Calculated properties

Calculations on Zn4AgBa5 (P4/mmm) with HSE06 yield a lowest optical phonon at the zone centre (negative if imaginary) of 26.58 cm⁻¹.
Calculations on WSr3O6 (C2/m) with SevenNet-l3i5 (machine-learned potential) yield a lowest optical phonon at the zone centre (negative if imaginary) of 70.36 cm⁻¹.
With MACE-MPA-0+D3(BJ) (machine-learned potential), we obtain for AuH4WNTe4 (I-4) a lowest optical phonon at the zone centre (negative if imaginary) of -169.4 cm⁻¹.
With EAM (force field), we obtain for Pt4Ag3 (R3) a lowest optical phonon at the zone centre (negative if imaginary) of 88.56 cm⁻¹.
Calculations on C18H14N2O2Se2 (P2_1/c) with SevenNet-0+D3(BJ) (machine-learned potential) yield a lowest optical phonon at the zone centre (negative if imaginary) of 24.13 cm⁻¹.
With HSE12s, we obtain for PdRuTi6 (Pm-3) a lowest optical phonon at the zone centre (negative if imaginary) of -90.77 cm⁻¹.
With PBEsol, we obtain for Zn2BaCs2Se4 (C2/m) a lowest optical phonon at the zone centre (negative if imaginary) of 36.94 cm⁻¹.
With PBEsol, we obtain for TiBaSe3 (Pm-3m) a lowest optical phonon at the zone centre (negative if imaginary) of 33.59 cm⁻¹.
Calculations on Sn3Ge3Se5Te (P3m1) with MACE-MPA-0 (machine-learned potential) yield a lowest optical phonon at the zone centre (negative if imaginary) of 23.43 cm⁻¹.
With PBEsol, we obtain for WLi8Se3O16 (P2) a lowest optical phonon at the zone centre (negative if imaginary) of 70.65 cm⁻¹, an onset of strong absorption (10 per μm) of 3.008 eV, a reflectance at 589 nm of 14.28 %, a refractive index at 589 nm of 2.215, an extinction coefficient at 589 nm of 0.000 and a refractive index at 193 nm of 1.971.
With PBEsol, we obtain for Pt5Mo3 (Pbam) a lowest optical phonon at the zone centre (negative if imaginary) of 64.66 cm⁻¹.
Calculations on BaSrAl4Se4Te4 (C222) with PET-MAD-S 1.6 (machine-learned potential) yield a lowest optical phonon at the zone centre (negative if imaginary) of 22.26 cm⁻¹.
With MACE-MPA-0 (machine-learned potential), we obtain for Cu3AgSr4 (Pmm2) a lowest optical phonon at the zone centre (negative if imaginary) of 45.96 cm⁻¹.
With MACE-MPA-0 (machine-learned potential), we obtain for Ni2Fe3 (R-3m) a lowest optical phonon at the zone centre (negative if imaginary) of 67.85 cm⁻¹.
With PET-MAD-S 1.6 (machine-learned potential), we obtain for Y4H11F (Cm) a lowest optical phonon at the zone centre (negative if imaginary) of 94.49 cm⁻¹.
With optB88-vdW, we obtain for cubic Mg2Si (ε = +2.4% along [111], all other strain components zero) a lowest optical phonon at the zone centre (negative if imaginary) of 244.7 cm⁻¹.